When KCsFCl (space group P4/mmm, #123) (in the unit cell of CsRbFCl) is calculated with PBEsol, the computed band gap is 4.33 eV.
When Sn3Si5 (space group Cm) is calculated with LDA, the unit-cell parameter a is 26.86 angstrom, the lattice parameter b is 4.053 angstrom, the c lattice constant is 7.186 angstrom, the density ρ is 4.234 g/cm³, the average nearest-neighbor distance is 2.457 angstrom and the lattice angle β of the conventional cell is 95.11 degrees.